With r²SCAN ΔSCF on r²SCAN+rVV10 geometries, we obtain for an I atom (bonded to Hf; I-Hf 2.82 Å; one of 2 alike) of intact adsorbed HfI4 on SiO₂ (amorphous, 4.1 surface OH per nm²) (at a coverage of 0.69/nm²) (remark: its lab check passed, but had no case like this; one small patch, and a learned potential made the glass; the surface is metastable, as it has a lower form) an I 3d5/2 core ionization energy (relative to the vacuum level of the surface with no adsorbate, calibrated using one experimental peak) of 624.20 eV.

Calculations on gaseous RuCl4⁻ (quartet, anion of: ruthenium tetrachloride) with ωB97X-D3(BJ) yield a zero-point energy of 0.124 eV and a harmonic wavenumber of the highest-frequency mode of 367 cm-1.